| Formula | Space group | Case | Functional | Remark | Substitution energy [eV] |
|---|---|---|---|---|---|
| thortveitite (Sc$_2$Si$_2$O$_7$) | - | tantalum replacing scandium, 1-in-6 replacement | r2SCAN+rVV10 | doubtful: it includes the strain energy of another functional's geometry | 5.55 |
| Nb$_5$Ir$_4$Rh | P4/mmm | palladium replacing rhodium, 1-in-4 replacement | r2SCAN+SOC | doubtful: it includes the strain energy of another functional's geometry | 0.23 |